Computed values

[r2SCAN meta-GGA] ordered SrGa1.5Al2.5 (C222, #21): lattice constant a = 6.237 Å, lattice constant b = 6.272 Å, lattice constant c = 11.01 Å
[r2SCAN meta-GGA] In2Zn3Ba2 (C2/m, #12), Al-on-Zn substitution (4-fold site), substitution level 1/12: lattice constant a = 13.00 Å, lattice constant b = 4.606 Å, lattice constant c = 7.206 Å, mean distance from the doped site to its 4 nearest neighbours = 2.680 Å, change in volume per atom = 0.542 %
[r2SCAN meta-GGA] Ni2PdPt3Si6 (Pmm2, #25): lattice constant a = 3.320 Å, lattice constant b = 10.03 Å, lattice constant c = 4.867 Å, density = 10.02 g/cm³, mean distance to the nearest neighbour = 2.383 Å, mean distance from Ni to its 10 nearest neighbours = 2.602 Å
[DFT (PBEsol)] Ga2S2Te (I41md, #109), B-on-Ga substitution, substitution level 1/12: lattice constant a = 7.000 Å, lattice constant c = 9.979 Å, mean distance from the doped site to its 4 nearest neighbours = 2.038 Å, change in volume per atom = -3.103 %